When the reaction Rh(acac)2* → Rh(CH3C(O)CHC(CH2)O)(acac)* + H* on Si-terminated MnP-type RhSi(011) (axes b < a < c) (acac: acetylacetonate) is calculated with r2SCAN+rVV10//rev-vdW-DF2 (remark: this method puts whole depositions too far uphill), the reaction energy for separately adsorbed reactants and products is 0.34 eV.

We ran ωB97M(2)//PBE0-D3(BJ) on the gas-phase reaction VMe4 + NH3 → VMe3(NH2) + CH4 (remark: not checked against measurements) and found that its molar enthalpy of reaction, Δ_rH_m, at 298 K is -117.7 kJ/mol.

We ran HSE06-D3(BJ)//r2SCAN+rVV10 on the reaction SiH4(g) + H* → SiH3* + H2(g) (exchange with a surface group; the molecule's Si atom gives one of its own H atoms to the leaving group, and takes the surface's) at a surface C atom on H-terminated 4H-SiC(0001̄) (0.98 nm² cell) (remark: not checked against measurements) and found that its adsorption energy prior to reaction (negative values indicate binding) is -0.25 eV, its reaction energy with reactants and products at infinite separation is -0.31 eV, its E(adsorbed products before desorption) − E(separated reactants) is -0.38 eV and its desorption energy of the gaseous byproduct is 0.06 eV.

When Mg at the CSL interface of Cu(111) with two graphene layers (substituting on the most open Cu site, one solute atom per 0.66 nm², matched at 12:13 surface cells, rotated by 16.1°, graphene strained by -1.5% and -1.5%) is calculated with r2SCAN+rVV10 (remark: not checked against measurements; an idealized interface, with no sites tried inside the graphene), the energy of the segregated solute minus that of the solute on a substitutional site in bulk Cu is -0.54 eV.

We ran PW6B95-D3(BJ)//ωB97X-D3(BJ) on the product complex of the gas-phase reaction Si(OCH3)3(CH2CH2CH3) + Si(NH2)4 → Si(NH2)(OCH3)2(CH2CH2CH3) + Si(NH2)3(OCH3) (singlet; second reactant: a molecular model of an amino group; surface modeled: silicon nitride) (remark: not checked against measurements) and found that its 298 K enthalpy referenced to the isolated reactants is -34.1 kJ/mol.

We ran PBEsol + Boltzmann transport with a constant mean free path on LaIr₂As₂ (P4/nmm) (r2SCAN structure) (remark: the same calculation in r2SCAN missed its lab check) and found that its single-band carrier concentration at 295 K from the absolute value of the mean RH is 2.80 ×10²² cm⁻³ and its Hall mobility per nm of mean free path at 295 K is 1.15 cm²/(V s).

When gaseous MoO(OiPr) (name: isopropoxooxomolybdenum) is calculated with ωB97M-V//ωB97X-D3(BJ) (remark: not checked against measurements), the adiabatic IE is 7.45 eV.

We ran r2SCAN+SOC on L12 ZrRh₃ (remark: not checked against measurements) and found that its ρ₀λ figure of merit in the constant-mean-free-path approximation is 7.43 ×10⁻¹⁶ Ω m².

When a free-standing (10-10) film of 6 cation layers cut from wurtzite (P63mc) AlN (2×1 cell, with 2 NH3 taken up on each face per 31 Å² cell) is calculated with r2SCAN+rVV10 (remark: not checked against measurements; sensitive to the arrangement of H; the k-mesh can miss a band edge), the Eea relative to the bulk conduction-band edge (mean of both sides) is 1.04 eV.

We ran r2SCAN+rVV10 on an aluminum film strained to the in-plane lattice constant of monolayer WS₂ (3 monolayers) and found that its workfunction is 4.58 eV, its d_min(first layer–S_sub) is 2.71 Å, its Bader charge q per atom, first atomic layer is 0.15 e and its absolute Hirshfeld spin moment per atom of the top layer is 0.00 Bohr magnetons.

When the gas-phase dissociation SiF4(NMe3)⁺ (in loosely held pieces) → SiF3(NMe3) + F⁺ is calculated with ωB97M-V//ωB97X-D3(BJ) (remark: not checked against measurements), the fragmentation energy at 0 K is 16.13 eV.

When Cd-doped rocksalt ZnO with 16.7% of the cation sites substituted (stress-free, one quasi-random Zn40Cd8O48 cell) is calculated with DFT-LDA (remark: the same calculation in r2SCAN+rVV10 missed its lab check), the total energy relative to the wurtzite structure is 193.4 meV per formula unit.